| Crystal | Space group | Functional | Formation energy [eV per atom] | observed |
|---|---|---|---|---|
| beta-digallium triselenide | #9 | LDA | -0.55 | Ga2Se3 (cubic, F-43m): formation enthalpy = -408.8 kJ/mol (298 K) |
| cubic RhRuTa<sub>2</sub> | #225 | MS-PBEl | -0.26 | - |